Calculated properties

r2SCAN+rVV10 gives Cs2NaSnSb2 in Ibam a band centre from the Fermi level (filled shells, Sb 5s) of -8.95 eV, an electrons per atom (filled shells, Sb 5p) of 4.1 and a band centre from the Fermi level (filled shells, Sb 5p) of -2.05 eV.